r2SCAN run on SiP, germanium substituting for silicon in a sheet, 1 in 32 finished: CBM depth below vacuum = 4.52 eV